[rev-vdW-DF2] hydroxylated α-cristobalite SiO2(101) (single silanols, 4.9 OH/nm²), band of the torsion of OH bonded to Si (the higher in wavenumber of 2 such; one mode per cell) at the reacting site after the step O-H* + SiPh(OMe)3 → O-SiPh(OMe)2* + MeOH, computational cell 1.6 nm² in area (remark: such values missed their lab check in r2SCAN+rVV10; the product may have lower forms): vibrational frequency in the harmonic approximation = 824 1/cm
[RPBE] 2H-tungsten diselenide (space group #194), nitrogen substituting for selenium complexed with a hydrogen interstitial defect, 2H polytype, at the measured lattice, charge 0, C3v symmetry, local vibrational mode: the 3rd highest of 5: vibrational frequency in the harmonic approximation = 574 1/cm
[r2SCAN+rVV10] bare (0001)-oriented Ru, band of the symmetric N-C stretch of CH3 bonded to N (mixed with the rock of CH3 bonded to N; 4 modes per cell) at the reacting site after the step Hf(NMe2)4 → Hf(NMe2)3* + NMe2*, computational cell 1.0 nm² in area (remark: such values missed their lab check in r2SCAN+rVV10; the product may have lower forms): intensity-weighted ⟨ν̃_harm⟩ = 957 1/cm, harmonic frequency with H replaced by D = 831 1/cm
[HSE06] 2H-molybdenum disulphide (space group #194), hydrogen interstitial defect, 2H polytype, at the measured lattice, charge +1, C3v symmetry, local vibrational mode: the highest of 2, mainly a stretch of S-H: vibrational frequency in the harmonic approximation = 2495 1/cm
[RPBE at r2SCAN's lattice] α-Al2O3 (space group R-3c), Zr on Al's site next to interstitial H, charge 0, C3 symmetry, local vibrational mode: the highest of 2, mainly a stretch of Zr-H: vibrational frequency in the harmonic approximation = 2283 1/cm
[PBEsol] hydroxylated monoclinic HfO2(001), with 7.6 bridging OH per nm², band of the antisymmetric Hf-O stretch of O bonded to three Hf (mixed with the bend of OH bonded to three Hf; skeletal bend at Hf bonded to three Cl and three O; the 2nd highest in wavenumber of 3 such; one mode per cell) at the reacting site after the step O-H* + HfCl4 → O-HfCl3* + HCl, 1.1 nm² cell (remark: such values missed their lab check in r2SCAN+rVV10; the product may have lower forms; less sure, as it couples to atoms that were held): vibrational frequency in the harmonic approximation = 575 1/cm
[PBEsol] NH2/NH-terminated β-Si3N4(0001) (6.0 NH2 nm⁻², 6.0 NH nm⁻²), band of the antisymmetric N-H stretch of NH2 bonded to Si (2 modes per cell) at the reacting site after the step N-H* + Hf(NEtMe)4 → N-Hf(NEtMe)3* + HNEtMe, computational cell 1.5 nm² in area (remark: such values missed their lab check in r2SCAN+rVV10; the product may have lower forms): intensity-weighted ⟨ν̃_harm⟩ = 3493 1/cm
[r2SCAN] zinc blende gallium phosphide (space group #216), gallium vacancy defect complexed with a hydrogen interstitial defect, charge 0, C3v symmetry, local vibrational mode: the 2nd highest of 2, a bend or wag of H across its bond to P, 2-fold degenerate (remark: a nearby empty level may soften the modes too much; less sure, as it changed much in a smaller cell): vibrational frequency in the harmonic approximation = 625 1/cm, harmonic LVM frequency ω after D-for-H substitution at the defect = 466 1/cm